We ran PBEsol on Hf5NbN6 in C2/m and found that its E_f is -1.87 eV per atom. When Heusler Ru2FeSn is calculated with r2SCAN, the E_f is -0.11 eV per atom. When TaHf2N3 in Cm is calculated with revTPSS (remark: doubtful: it includes the strain energy of another functional's geometry), the E_f is -1.36 eV per atom. When Mn2PCl in P3m1 is calculated with r2SCAN (remark: doubtful: it includes the strain energy of another functional's geometry), the E_f is -0.57 eV per atom. When MoNiSi in F-43m is calculated with LDA, the E_f is -0.01 eV per atom. We ran PBEsol on GaAl6P7 in R3m and found that its E_f is -0.55 eV per atom. When ordered HgS0.4Se0.6 in I-4m2 is calculated with optB86b-vdW, the E_f is -0.15 eV per atom. When TiMoCo4 in F-43m is calculated with PBE, the E_f is -0.11 eV per atom. We ran r²SCAN+D3(BJ) on Ga2AlSb3 in P3m1 and found that its E_f is -0.22 eV per atom. We ran LAK on BaSnO2 in Cmc21 (remark: doubtful: it includes the strain energy of another functional's geometry) and found that its E_f is -2.07 eV per atom. We ran SevenNet-0 (machine-learned potential) on PdNi6AuIn4 in Pmm2 and found that its E_f is -0.08 eV per atom. We ran r²SCAN+rVV10 on Ga2BiCl in P-6m2 (remark: doubtful: it includes the strain energy of another functional's geometry) and found that its E_f is -0.21 eV per atom.